First-principles data

At the vdW-DF2 level, Ta(110) with adsorbed PH₃ and no other surface species or termination layer (coverage 0.81 per nm², reacted: split into P (on Ta) and 3 × H (on Ta), 3 P-H bonds opened) shows a shortest bond from adsorbate P to surface Ta of 2.50 Å.